{"compound": "a free-standing (101) film of 8 cation layers cut from polar orthorhombic (Pca21) ZrO2", "system": "polar axis c, with 4 H2O taken up on each face and 1 × (H⁺ taken off on the positive face and H⁺ added on the negative face) per 37 Å² cell", "method": "r2SCAN+rVV10", "remark": "not checked against measurements", "mean bond length of OH bound to 3 cations (at the polarization's positive face) [Å]": 2.28, "mean Bader charge of OH bound to 3 cations (at the polarization's positive face) [e]": -0.70, "mean Bader charge of H2O bound to 1 cation (at the polarization's positive face) [e]": 0.01}
{"compound": "freestanding (112)-oriented tetragonal Hf0.5Zr0.5O2 (P42/nmc) thin film with a thickness of 8 cation layers", "system": "indexed on a 3.6 × 3.6 × 5.2 Å cell, Hf and Zr in alternate planes, with 3 HCl taken up on each face per 37 Å² cell", "method": "r2SCAN+rVV10", "remark": "not checked against measurements; it may have no barrier to the lower form; sensitive to the arrangement of H; only metastable", "mean bond length of OH bound to 3 cations (at the face with the higher vacuum level) [Å]": 2.27, "mean Bader charge of OH bound to 3 cations (at the face with the higher vacuum level) [e]": -0.70, "mean bond length of H2O bound to 1 cation (at the face with the higher vacuum level) [Å]": 2.15, "mean Bader charge of H2O bound to 1 cation (at the face with the higher vacuum level) [e]": 0.01}